DFT results

Q: What does r2SCAN+D3(BJ)-ATM give for orthorhombic Ca2ThS4 (Cmmm) (-3% uniaxial strain along [001])?
A: The volume is 27 A^3/atom.

Q: What does PBE0 give for monoclinic LaY3Pd4O10 (Pm) (+1.2% biaxial strain in the (001) plane)?
A: The calculated direct gap E_g,dir is 3.677 eV.

Task: estimate the bond-order (force field) result for wurtzite ZnTe (P63mc).
Answer: lowest zone-centre optic mode frequency (negative when imaginary) 58.82 1/cm

Task: estimate the HSE06 result for YRh2Sn (I4/mmm).
Answer: density of states N(E) averaged over approximately E_F ± 0.2 eV 0.257 states/eV per atom and mean carrier speed at the Fermi energy 7.712 10⁵ m/s

Task: estimate the BEEF-vdW result for tetragonal LaMoNAs (P4/nmm).
Answer: density of states N(E) averaged over approximately E_F ± 0.2 eV 0.646 states/eV per atom

Q: What does LAK give for monoclinic SrPbSe2 (C2/m) (on the lattice of SrSnSe2)?
A: The calculated direct gap E_g,dir is 1.584 eV.

Task: estimate the r2SCAN+D4 result for Li2O (Pnma) (-1% uniaxial strain along [010]).
Answer: static dielectric constant 13
Measurements on unstrained Li2O (Fm-3m) find a static permittivity of 6 (at 7-15 GHz, before irradiation, microwave cavity perturbation).

Q: What does HSE06 give for tetragonal SrPd2SiP (I4mm)?
A: The compression modulus is 110 GPa.

Q: What does HSE06 give for LuRhAu2 (P4/mmm)?
A: The elastic modulus C33 is 217.0 GPa, the elastic modulus C44 is 87.37 GPa, the Hill-averaged Poisson ratio is 0.349, the longitudinal sound speed in the polycrystalline material is 3.660 km/s, the polycrystalline shear wave velocity is 1.763 km/s and the Debye temperature from elastic constants is 226.9 K.

Task: estimate the r2SCAN result for ZrHf2C2 (Immm).
Answer: enthalpy of formation -0.9 eV/atom

Task: estimate the PBEsol result for tetragonal MoPd4 (I4/m) (+3% biaxial strain in the (001) plane, other dimensions held).
Answer: lowest zone-centre optic mode frequency (negative when imaginary) 128.8 1/cm

Task: estimate the BLYP result for tetragonal RhCu2Ga (P4/mmm).
Answer: volume 14 A^3/atom

Q: What does PBEsol give for tetragonal Rb2NaInF6 (I4/m) (+1.2% biaxial strain in the (110) plane)?
A: The strain energy is 1.157 meV per atom and the mean in-plane stress σ_∥ (positive = tensile) is 0.915 GPa.

Q: What does r2SCAN give for CuAgZnSiSTe3 (P1) (remark: doubtful)?
A: The hole effective mass (harmonic mean over directions) is 0.273 mₑ.

Q: What does PBEsol give for hexagonal Ti2MoB6 (P6/mmm)?
A: The lowest zone-centre optic mode frequency (negative when imaginary) is 259.9 1/cm, the ab-plane electron-phonon resistivity at 300 K is 11.63 μΩ cm, the phonon-limited electrical resistivity ρ_c at 300 K is 11.66 μΩ cm, the λ_ep is 0.487 and the electron mean free path at 300 K is 9.047 nm.

Q: What does HSE06 give for AuInSb2 (P4/mmm)?
A: The calculated electronic band gap is 0.0 eV.